| Formula | Symmetry | Case | Theory | Remark | Result |
|---|---|---|---|---|---|
| NaAu5 | P6/mmm | - | SCAN | - | density of states within about 0.2 eV of the Fermi level 0.189 states/eV per atom |
| CdAu3 | Pm-3m | - | DFT-PBE | doubtful | density of states within about 0.2 eV of the Fermi level 0.318 states/eV per atom; mean Fermi velocity 11.29 10⁵ m/s |
| ordered Ta0.2Nb0.8C | C2/m | with the lattice vectors of TaNb4N5 | DFT-PBEsol | - | density of states within about 0.2 eV of the Fermi level 0.332 states/eV per atom |
| HfSi2 | Fm-3m | - | DFT (LDA) | - | density of states within about 0.2 eV of the Fermi level 0.769 states/eV per atom; mean Fermi velocity 5.115 10⁵ m/s |